Calculated properties

| crystal | symmetry | case | functional | remark | a_iso(¹⁹F) [MHz] | anisotropic hf coupling A_aniso of ¹⁹F (A∥ = A_iso + 2A_aniso) [MHz] |
|---|---|---|---|---|---|---|
| HfZrO4 | Pc | Al on Zr's site next to F on O's site, polar orthorhombic phase, Hf and Zr in alternate (001) planes, charge -1, spin 1/2, on the O site with 1 Hf and 2 Zr at a mean 2.11 Å, about C1 symmetry, nucleus: F with 1 Al at 1.93 Å, 1 Hf at 2.42 Å and 1 Zr at 2.47 Å, part of the defect, 2.47 Å from the atom with the most spin | r²SCAN on HSE06 geometries | in a test radical the isotropic part was over 25% off the all-electron value | 163 | 24.5 |